DFT results

[GGA-PBEsol] YSc3InN5 (R3m), +2.4% biaxial strain parallel to (0001): ΔE vs. the undeformed cell = 17.87 meV per atom, half-trace of the in-plane stress tensor (compression negative) = 9.679 GPa
[PET-OMAD-S (machine-learned potential)] HfZr2N3 (P-3m1), +2.4% uniaxial strain along [11-20]: ΔE vs. the undeformed cell = 6.042 meV per atom, uniaxial normal stress (compression negative) = 6.891 GPa